Task: estimate the optB88-vdW//r2SCAN+rVV10 result for WF6 adsorbed on a full inhibitor layer of aniline (bound by aniline → C6H6N* + ½ H2; 2.7 per nm²) on bare W(110) (1.48 nm² cell) (remark: not checked against measurements; the adsorbed precursor is ionized, so this holds only at about one per cell).
Answer: molecular adsorption energy, E(surface + molecule) − E(surface) − E(molecule) -1.21 eV

Task: estimate the optB88-vdW//r2SCAN+rVV10 result for the reaction C4H7O2* + H2O → nPrCOOH + OH* at a full inhibitor layer of butanoic acid (bound by nPrCOOH → C4H7O2* + ½ H2; 6.1 per nm²) on bare Cu(111) (1.48 nm² cell) (remark: r2SCAN+rVV10 missed its lab check on layers' densities and losses; a higher saddle may lie on the way; a lower path may exist).
Answer: ΔETS (vs. separated reactants) 0.49 eV